Simulation summary

compound; symmetry; method; avg. NN distance at the Ta site (5 neighbors) [Å]
MgTa2O6; C2/m, No. 12; PBEsol; 1.960